DFT results

| formula | space group | system | functional | atomic volume [Å³ per atom] |
|---|---|---|---|---|
| Al$_8$PAs$_3$Sb$_4$ | C2 | - | MACE-MPA-0 (machine-learned potential) | 25.8 |
| V3Mo2Cr4 | P-3m1 | at 15 GPa | DFT-PBEsol | 12.0 |